Computed values

With r²SCAN-D4/SMD//B3LYP-D4, we obtain for the Si(CH$_2$CH$_2$CF$_3$)(OH)$_2$-OSiH$_3$ cluster (modelling a low-k film or a silane monolayer) undergoing Si-O bond cleavage by HF$_2$⁻ in water (3 additional explicit H₂O, etchant at 1 mol L⁻¹, associative reaction path) (remark: this method missed its lab check) an overall free-energy barrier ΔG‡ (25 °C, largest climb from the reactants or any earlier minimum) of 54.6 kJ mol⁻¹ and a log10 of the Eyring rate constant per bond (s⁻¹) at 25 °C and 1 M etchant of 3.2. Calculations on the gas-phase dissociation La(OAc)3⁺ (rearranged) → La(OAc)2 + OAc⁺ (rearranged) with ωB97M-V//ωB97X-D3(BJ) (remark: not checked against measurements) yield an energy of dissociation at 0 K of 4.30 eV.